Simulation summary

Q: What does MACE-MPA-0 (machine-learned potential) give for Al2Mo3TaTi4 (P4mm)?
A: The G_VRH is 51.50 GPa, the Hill-averaged Young's modulus is 138.1 GPa, the elastic constant C11 is 242.9 GPa, the elastic constant C12 is 117.3 GPa, the elastic constant C13 is 98.69 GPa and the elastic constant C33 is 200.5 GPa.

Q: What does PET-OMat-S (machine-learned potential) give for Sc4Al3N7 (R3m)?
A: The G_VRH is 145.7 GPa, the Hill-averaged Young's modulus is 356.0 GPa, the elastic constant C11 is 429.6 GPa, the elastic constant C12 is 124.8 GPa, the elastic constant C13 is 83.93 GPa and the elastic constant C33 is 474.4 GPa.

Task: estimate the PET-OMAD-S (machine-learned potential) result for SrSn2 (Pnma).
Answer: G_VRH 12.56 GPa, Hill-averaged Young's modulus 32.38 GPa, highest zone-center phonon frequency of the computed cell 173.1 cm⁻¹, Voigt-Reuss-Hill Poisson ratio ν_VRH 0.290, longitudinal acoustic velocity (polycrystalline average) 2.695 km s⁻¹ and shear sound speed (polycrystalline) 1.466 km s⁻¹

Q: What does rigid-ion Morse (force field) give for Zn2BaO3 (Immm) (remark: doubtful: it relaxed to a cell whose proportions differ from the given one's by over 8%)?
A: The G_VRH is 49.66 GPa, the Hill-averaged Young's modulus is 131.1 GPa, the Voigt-Reuss-Hill Poisson ratio ν_VRH is 0.320, the longitudinal acoustic velocity (polycrystalline average) is 5.260 km s⁻¹, the shear sound speed (polycrystalline) is 2.704 km s⁻¹ and the elastic Debye temperature θ_D is 384.6 K.

Q: What does SevenNet-0 (machine-learned potential) give for AlAg2Eu2 (Immm)?
A: The G_VRH is 13.19 GPa, the Hill-averaged Young's modulus is 35.98 GPa, the Voigt-Reuss-Hill Poisson ratio ν_VRH is 0.364, the longitudinal acoustic velocity (polycrystalline average) is 2.977 km s⁻¹, the shear sound speed (polycrystalline) is 1.378 km s⁻¹ and the elastic Debye temperature θ_D is 155.7 K.

Q: What does PET-MAD-S 1.6 (machine-learned potential) give for Ru3W (P4/mmm)?
A: The G_VRH is 119.0 GPa, the Hill-averaged Young's modulus is 311.0 GPa, the Voigt-Reuss-Hill Poisson ratio ν_VRH is 0.307, the longitudinal acoustic velocity (polycrystalline average) is 5.482 km s⁻¹, the shear sound speed (polycrystalline) is 2.890 km s⁻¹ and the elastic Debye temperature θ_D is 397.3 K.

Task: estimate the Stillinger-Weber (force field) result for Hg2Zn2SSe3 (P3m1).
Answer: G_VRH 25.30 GPa, Hill-averaged Young's modulus 67.11 GPa, elastic constant C11 105.0 GPa, elastic constant C12 49.70 GPa, elastic constant C13 43.03 GPa and elastic constant C33 99.30 GPa

Task: estimate the PET-OMat-S (machine-learned potential) result for Rb2CaMgSb2 (P-4m2).
Answer: G_VRH 11.45 GPa, Hill-averaged Young's modulus 28.61 GPa, elastic constant C11 39.40 GPa, elastic constant C12 8.59 GPa, elastic constant C13 11.97 GPa and elastic constant C33 28.52 GPa

Q: What does MACE-MPA-0 (machine-learned potential) give for Ni4Ag4Ge (I4/mmm)?
A: The G_VRH is 36.69 GPa, the Hill-averaged Young's modulus is 99.15 GPa, the elastic constant C11 is 158.1 GPa, the elastic constant C12 is 67.35 GPa, the elastic constant C13 is 101.2 GPa and the elastic constant C33 is 148.6 GPa.

Task: estimate the MACE-MPA-0 (machine-learned potential) result for Y3AlO (Pm-3m).
Answer: G_VRH 53.30 GPa, Hill-averaged Young's modulus 128.8 GPa, elastic constant C11 140.6 GPa, elastic constant C12 40.20 GPa, elastic constant C44 55.46 GPa and Voigt-Reuss-Hill Poisson ratio ν_VRH 0.208

Q: What does PET-OMat-S (machine-learned potential) give for ZnCdMg2O4 (P-4m2)?
A: The G_VRH is 37.60 GPa, the Hill-averaged Young's modulus is 101.3 GPa, the elastic constant C11 is 178.8 GPa, the elastic constant C12 is 54.90 GPa, the elastic constant C13 is 97.99 GPa and the elastic constant C33 is 135.7 GPa.

Q: What does DFT-PBEsol give for In5P2AsSb2 (I-4m2)?
A: The G_VRH is 24.72 GPa, the Hill-averaged Young's modulus is 64.21 GPa, the elastic constant C11 is 91.63 GPa, the elastic constant C12 is 26.97 GPa, the elastic constant C13 is 42.05 GPa and the elastic constant C33 is 73.59 GPa.

Q: What does MACE-MPA-0 (machine-learned potential) give for Au5IrCr2 (I4/mmm)?
A: The G_VRH is 45.61 GPa, the Hill-averaged Young's modulus is 124.8 GPa, the highest zone-center phonon frequency of the computed cell is 191.9 cm⁻¹, the mixing enthalpy with respect to Pm-3m CrIr3 and Pm-3m CrAu3 is 117.5 meV/atom, the Voigt-Reuss-Hill Poisson ratio ν_VRH is 0.368 and the longitudinal acoustic velocity (polycrystalline average) is 3.717 km s⁻¹.

Task: estimate the DFT-PBEsol result for Li2CsP (Pmmn).
Answer: G_VRH 12.83 GPa, Hill-averaged Young's modulus 32.20 GPa, Voigt-Reuss-Hill Poisson ratio ν_VRH 0.255, longitudinal acoustic velocity (polycrystalline average) 3.578 km s⁻¹ and shear sound speed (polycrystalline) 2.051 km s⁻¹

Experimentally, SrO (Fm-3m) has a shear modulus of 59 GPa (cubic, polycrystal, 293 K), a Young's modulus of 142.3 GPa (300 K, Hill average of single-crystal elastic constants), a C11 of 175.47 GPa (rock salt, 298 K), a C12 of 43.5 GPa (cubic, single crystal, 300 K) and a C44 of 55.87 GPa (rock salt, 298 K).
Q: What does DFT-PBEsol give for B1 strontia?
A: The G_VRH is 59.71 GPa, the Hill-averaged Young's modulus is 147.9 GPa, the elastic constant C11 is 184.7 GPa, the elastic constant C12 is 48.95 GPa and the elastic constant C44 is 54.81 GPa.

Task: estimate the MACE-MPA-0 (machine-learned potential) result for Nb2V2CN3 (Amm2).
Answer: G_VRH 119.8 GPa, Hill-averaged Young's modulus 320.3 GPa, Voigt-Reuss-Hill Poisson ratio ν_VRH 0.336, longitudinal acoustic velocity (polycrystalline average) 8.301 km s⁻¹, shear sound speed (polycrystalline) 4.125 km s⁻¹ and elastic Debye temperature θ_D 638.2 K

Q: What does HISS give for BiCd2Ca2K4Sb3 (Fmm2)?
A: The G_VRH is 13.37 GPa, the Hill-averaged Young's modulus is 33.38 GPa, the highest zone-center phonon frequency of the computed cell is 211.8 cm⁻¹, the mixing enthalpy with respect to P-4m2 K2CaCdSb2 and P-4m2 K2CaCdBi2 is 0.885 meV/atom, the Voigt-Reuss-Hill Poisson ratio ν_VRH is 0.249 and the longitudinal acoustic velocity (polycrystalline average) is 3.143 km s⁻¹.

Q: What does HISS give for In2Ti6O (P-3m1) (remark: doubtful: the cell is unstable against strain in DFT)?
A: The G_VRH is 83.71 GPa, the Hill-averaged Young's modulus is 210.0 GPa, the elastic constant C11 is 255.4 GPa, the elastic constant C12 is 88.93 GPa, the elastic constant C13 is 74.97 GPa and the elastic constant C33 is 295.5 GPa.

Q: What does PET-MAD-S 1.6 (machine-learned potential) give for Sc3InGa2N6 (Pmmm)?
A: The G_VRH is 137.2 GPa, the Hill-averaged Young's modulus is 336.4 GPa, the Voigt-Reuss-Hill Poisson ratio ν_VRH is 0.226, the longitudinal acoustic velocity (polycrystalline average) is 8.064 km s⁻¹, the shear sound speed (polycrystalline) is 4.801 km s⁻¹ and the elastic Debye temperature θ_D is 711.6 K.

Task: estimate the PET-OMAD-S (machine-learned potential) result for InScCaMg (F-43m).
Answer: G_VRH 25.17 GPa, Hill-averaged Young's modulus 63.67 GPa, elastic constant C11 58.66 GPa, elastic constant C12 38.37 GPa, elastic constant C44 45.47 GPa and Voigt-Reuss-Hill Poisson ratio ν_VRH 0.265

Task: estimate the PET-OMat-S (machine-learned potential) result for Ga2AlAsSb2 (Imm2).
Answer: G_VRH 31.20 GPa, Hill-averaged Young's modulus 77.41 GPa, Voigt-Reuss-Hill Poisson ratio ν_VRH 0.240, hardness (Vickers, empirical estimate) 4.712 GPa, longitudinal acoustic velocity (polycrystalline average) 4.347 km s⁻¹ and shear sound speed (polycrystalline) 2.541 km s⁻¹

Q: What does MACE-MPA-0 (machine-learned potential) give for W3TiTa2 (Cmmm)?
A: The G_VRH is 79.35 GPa, the Hill-averaged Young's modulus is 214.9 GPa, the Voigt-Reuss-Hill Poisson ratio ν_VRH is 0.354, the longitudinal acoustic velocity (polycrystalline average) is 4.698 km s⁻¹, the shear sound speed (polycrystalline) is 2.233 km s⁻¹ and the elastic Debye temperature θ_D is 292.5 K.

Task: estimate the PET-OMat-S (machine-learned potential) result for CuRu2NbHf2 (P4mm).
Answer: G_VRH 74.40 GPa, Hill-averaged Young's modulus 196.2 GPa, elastic constant C11 293.0 GPa, elastic constant C12 123.4 GPa, elastic constant C13 137.6 GPa and elastic constant C33 244.4 GPa

Q: What does PET-OMAD-S+D3(BJ) (machine-learned potential) give for Al4SeS5 (P1)?
A: The G_VRH is 25.93 GPa, the Hill-averaged Young's modulus is 63.96 GPa, the highest zone-center phonon frequency of the computed cell is 504.5 cm⁻¹, the mixing enthalpy with respect to Cc Al2Se3 and Cc Al2S3 is 4.064 meV/atom, the Voigt-Reuss-Hill Poisson ratio ν_VRH is 0.233 and the longitudinal acoustic velocity (polycrystalline average) is 5.183 km s⁻¹.